Computed values

Task: estimate the HSE06 on r2SCAN+rVV10 geometries result for rock salt-type ZnO:Co (8.33% of cations) (unstressed, disorder represented by a single Zn44Co4O48 quasirandom cell) (remark: the same calculation in r2SCAN+rVV10 missed its lab check; a structure has almost no gap, so the k-mesh may be too coarse).
Answer: total energy difference with respect to the wurtzite phase 247.4 meV per formula unit

Q: What does r2SCAN meta-GGA give for the 13 O atoms (those within 4 Å of the defect) at an O vacancy (charge +2; the missing O was bonded to 1 In and 2 Ga; nearest metals Ga at 2.1 Å, Ga at 2.2 Å, In at 2.8 Å, In at 3.4 Å and In at 3.5 Å) in amorphous InGaZnO_x (In/Ga/Zn molar ratio 3/1/1) (remark: not checked against measurements; a learned potential made the glass; without the cell's charged background, about 0.2 eV higher per unit of positive charge)?
A: The mean O 1s ΔBE (initial state, same atoms, defective minus defect-free) is 0.27 eV.

Task: estimate the r2SCAN+rVV10 result for the 180° domain wall parallel to (11-20) in Al0.667Lu0.333N (wurtzite, P6_3mc) (armchair inversion domain boundary, single random configuration of 240 sites).
Answer: a-axis lattice parameter (single domain) 3.317 Å and c_single-domain 5.088 Å

Task: estimate the r2SCAN+rVV10 result for a gain peak (mostly the rock of CH3 bonded to N; the highest in wavenumber of 3 such) in the infrared difference spectrum (after less before, reacting groups only, field normal to the surface, 20 cm-1 line width) of the step SiMe3(NMe2) → SiMe3* + NMe2* on bare m-ZrO2(-111) (cell covering 1.3 square nanometres) (remark: such values missed their lab check in r2SCAN+rVV10; the product may have lower forms).
Answer: ν̃_harm 1204 cm⁻¹